First-principles data

DFT (PBEsol) run on L12 NbRu3 finished: lowest zone-center optical phonon frequency (negative if imaginary) = 143.6 cm⁻¹